When KV(SO4)2 (R-3) is calculated with r2SCAN+U, the band gap pressure coefficient is 18.3 meV/GPa, the calculated V(dE_g/dV) is -0.39 eV, the calculated dE_g^dir/d ln V is -0.19 eV, the relative change in magnetic moment per unit volumetric strain, (dM/M)/(dV/V) is 0.01 and the bulk modulus under hydrostatic loading is 21.4 GPa.

When Cs2O2PtRb (Pnnm) is calculated with r2SCAN+rVV10, the average Bader volume per Cs atom is 34.2 Å^3, the average Bader volume per Rb atom is 26.7 Å^3, the average Bader volume per Pt atom is 33.0 Å^3 and the average Bader volume per O atom is 15.9 Å^3.

We ran r2SCAN+rVV10 on Au4Bi5Ga (C2/m) and found that its average Bader volume per Au atom is 23.4 Å^3, its average Bader volume per Ga atom is 13.7 Å^3 and its average Bader volume per Bi atom is 29.2 Å^3.

When AgO2Sr (P4/mmm) is calculated with r2SCAN, the d_NN(Ag–O) is 2.10 angstrom and the d_NN(Sr–O) is 2.69 angstrom.

When Ba2Cu2HfS5 (C2/m) is calculated with r2SCAN, the conduction-band effective mass is 0.55 m0.

When La3RhIrPtSn3 (P-6) is calculated with r2SCAN, the total DOS at the Fermi energy calculated with SOC is 0.51 per eV per atom.

When parageorgbokiite (Cl2Cu5O8Se2) is calculated with r2SCAN shifted to the HSE06 gap, the direct-transition absorption onset at α = 1 × 10⁴ cm⁻¹ is 2.98 eV, the calculated energy difference ΔE (absorption onset minus band gap) is 0.01 eV, the direct-transition absorption onset at α = 10 × 10⁴ cm⁻¹ is 3.23 eV, the optical absorption coefficient for vertical transitions at a wavelength of 589 nm is 0.00 per μm and the ideal PCE at 0.5 μm absorber thickness (direct transitions only) is 4.8 %.

When AgC2Rb (P4/mmm) is calculated with r2SCAN shifted to the HSE06 gap, the refractive index at 589 nm (E ⊥ c) is 1.71 and the refractive index along the c axis at 589 nm is 2.19.